Formula & Space group & System & Theory & Result \\
\hline
diamond cubic Si & Fd-3m & interstitial C next to interstitial C, charge -1, C2h symmetry, local vibrational mode: the 2nd highest of 5, shared by the defect's C and C & DFT-r2SCAN & share of the mode's kinetic energy (on the defect's C with the longer distance to its nearest Si) 0.63; share of the mode's kinetic energy (on the defect's C with the shorter distance to its nearest Si) 0.20; share of the mode's kinetic energy (on a Si 1.78 Å from the defect's C) 0.08; share of the mode's kinetic energy (on a Si 1.81 Å from the defect's C) 0.03; share of the mode's kinetic energy (on a Si 1.76 Å from the defect's C) 0.03; share of the mode's kinetic energy (on a Si 1.79 Å from the defect's C) 0.03 \\
4H-SiC & P63mc & N on C's site next to S on C's site, 4H polytype, charge +1, Cs symmetry, local vibrational mode: the 2nd highest of 2, in a phonon gap & DFT-r2SCAN & share of the mode's kinetic energy (on the defect's N) 0.59; share of the mode's kinetic energy (on a Si 1.87 Å from the defect's N) 0.10; share of the mode's kinetic energy (on a Si 1.82 Å from the defect's N, the higher in share of 2 such) 0.04; share of the mode's kinetic energy (on a Si 1.82 Å from the defect's N, the lower in share of 2 such) 0.03; angle of the motion from the c axis (for the defect's N) 30 degrees \\
wurtzite gallium(III) nitride & P6₃mc & Al_Ga–Nᵢ, charge -1, C1 symmetry, local vibrational mode: the 8th highest of 8, in a phonon gap & DFT-r2SCAN & share of the mode's kinetic energy (on an N 1.93 Å from the defect's Al, the lower in share of 2 such) 0.04; share of the mode's kinetic energy (on a nearby Ga, the lower in share of 2 such) 0.02; angle of the motion from the c axis (for the defect's Al) 23 degrees \\
bixbyite indium(III) oxide & - & N_O defect, charge -1, C1 symmetry, local vibrational mode: the only one, mainly a stretch of In-N & DFT-r2SCAN & share of the mode's kinetic energy (on the defect's N) 0.85; share of the mode's kinetic energy (on an In 2.10 Å from the defect's N) 0.02; angle of the motion from a ⟨111⟩ direction (for the defect's N) 20 degrees \\
monoclinic HfO2 & P21/c & interstitial N next to interstitial N, charge -1, Ci symmetry, local vibrational mode: the only one, mainly a stretch of N-N & DFT-r2SCAN & share of the mode's kinetic energy (on one of the defect's two N) 0.50; share of the mode's kinetic energy (on the other of the defect's two N) 0.50 \\
beta-silicon nitride & - & C_Si–P_Si, charge +1, Cs symmetry, local vibrational mode: the 2nd highest of 5 & DFT-r2SCAN & share of the mode's kinetic energy (on an N 1.54 Å from the defect's P) 0.64; share of the mode's kinetic energy (on the defect's P) 0.14; share of the mode's kinetic energy (on the defect's C) 0.10; share of the mode's kinetic energy (on an N 1.38 Å from the defect's C) 0.03; share of the mode's kinetic energy (on a nearby Si) 0.03 \\